BaEu2PtO5 (space group P-4b2); DFT (r2SCAN); imaginary dielectric function ε_2 (interband only) at 3 eV: 0.34; imaginary dielectric function ε_2 (interband only) at 5 eV: 2.3
ScZrMnCo₃ (space group R3m, no. 160); DFT (r2SCAN); imaginary dielectric function ε_2 (interband only) at 3 eV: 17; imaginary dielectric function ε_2 (interband only) at 5 eV: 8.7